Calculated properties

According to r²SCAN, RbK₄IO₆ in #8 has a mass density of 3.62 g cm⁻³, a formation energy with respect to competing phases of 8 meV/atom and a cohesive energy per atom of 3.22 eV atom⁻¹. At the r2SCAN+rVV10 level, K2RhTe2 in Immm shows a mass density of 4.57 g cm⁻³, a formation energy with respect to competing phases of 122 meV/atom, a cohesive energy per atom of 3.29 eV atom⁻¹ and a total density of states (TDOS) at EF of 0.24 per eV per atom.